| formula | space group | system | theory | remark | result |
|---|---|---|---|---|---|
| Zr₆CoAs₂ | No. 189 | - | r2SCAN | without LO-TO splitting | highest optical phonon frequency at Γ 229 cm-1 |
| TlSmS2 | R-3m | - | r²SCAN+rVV10 and r²SCAN | - | wavenumber ν̃ of the most intense IR line 173 cm-1; IR intensity of the most intense mode 1344 km/mol; total IR intensity 2010 km/mol; highest polar longitudinal optical phonon frequency 284 cm-1 |
| CaAs₂ | No. 11 | T = 300 K | r2SCAN | - | median group velocity of heat-carrying phonons along the direction of lowest thermal conductivity 1.5 km s⁻¹; median relaxation time τ of the heat carriers in the most thermally resistive direction 12 ps |
| Ag₃NSeO₃ | No. 161 | electron carriers | HSE06 + SOC | - | thermoelectric power (TEP) at 300 K with doping of 1e+18 per cubic centimetre -387 μV/K; thermoelectric power (TEP) at 300 K with doping of 1e+19 per cubic centimetre -198 μV/K; thermoelectric power (TEP) at 300 K with doping of 1e+20 per cubic centimetre -60 μV/K |